Calculated properties

Task: estimate the r²SCAN+rVV10 result for a V_S–2H complex near the a-SiO2/monolayer MoS2 interface (1.5 Å from interface 1, on the MoS2 monolayer side) (remark: one site in one model; a broken-symmetry spin state; not checked against measurements).
Answer: binding energy (positive if bound) relative to 2 separate atoms of interstitial H 0.4 Å into the monolayer MoS2 (Fermi level at the CBM of monolayer MoS2) 3.07 eV